ordered AlP0.6As0.4(100) surface in #5, slab thickness = 4.4 Å; HLE17; work function 5.73 eV
Co5MnTi4(110) surface in #123, slab thickness = 6.2 Å; r²SCAN (remark: doubtful); surface energy 2.43 J/m²
ZrYAs(100) surface in #129, slab thickness = 10.2 Å; MS0; work function 3.55 eV
Ga6LaCa2 in #162, neutral vacant Ca site (VCa), 54-atom simulation cell; GGA-PBEsol; mean outward shift of the defect site's first shell of neighbours -0.059 Å; largest shift of a host atom 0.282 Å
Cu2Cr3TaS8 in P2/m, Cd substituting for Cu, 1 in 4; HSE06 (remark: not the ground state); substitution energy -0.25 eV
Pd4Si in #43, substitutional Ga impurity at the Si site (GaSi), substitution level 1/6; optB88-vdW; density of states within about 0.4 eV of the Fermi level 0.519 states/eV per atom
Cs2AuCdO in P21/m, (010) surface, 9.7 Å film; HSE06; ionization potential 2.52 eV
Zn2Cd3Mg3O8 in #38, neutral vacant Cd site (VCd) (site 1 of 2), 32-atom simulation cell; r²SCAN (remark: doubtful: the moment doesn't fit the electron count, so bands are partly filled on this k-mesh); net spin moment of the cell 1.658 μB; largest spin moment on one atom 0.221 μB
Al8Ti(001) surface in #139, slab thickness = 5.8 Å; r²SCAN; surface energy 1.33 J/m²
SnZnSc(010) surface in #62, slab thickness = 8.6 Å; GGA-PBEsol; surface energy 1.14 J/m²
AlPt8, (100) film, thickness ≈ 8 Å, indexed as {110} in the underlying cubic cell; rev-vdW-DF2; density of states within about 0.2 eV of the Fermi level 1.238 states/eV per atom
TiTa3Nb2C3 in P3m1, neutral C vacancy (site 1 of 3), 36-atom cell; r²SCAN; mean outward shift of the defect site's first shell of neighbours 0.025 Å; largest shift of a host atom 0.029 Å